Calculated properties

* α-cristobalite SiO2(101) surface with 4.9 single silanol groups per nm², band of the O-H stretch of OH bonded to Si (one mode per cell) at the reacting site after the step O-H* + SiMe3Cl → O-SiMe2Cl* + CH4, cell area 1.6 nm²: rev-vdW-DF2 (remark: the product may have lower forms) avg. bond length (stretching bonds) 0.975 Å
* clean silicon (100) surface with p(2×2) dimer buckling, band of the symmetric Si-C stretch of CH3 bonded to Si (one mode per cell) at the reacting site after the step SiMe3(NMe2) → SiMe3* + NMe2*, cell area 1.2 nm²: DFT (PBEsol) (remark: the product may have lower forms) avg. bond length (stretching bonds) 1.879 Å
* NH2/NH-terminated β-Si3N4(0001) (6.0 NH2 nm⁻², 6.0 NH nm⁻²), band of the N-H stretch of hydrogen-bonded NH bonded to two Si (the lower in wavenumber of 2 such; one mode per cell) at the reacting site after the step N-H* + SiH2I2 → N-SiH2I* + HI, cell area 1.5 nm²: rev-vdW-DF2 (remark: the product may have lower forms) avg. bond length (stretching bonds) 1.040 Å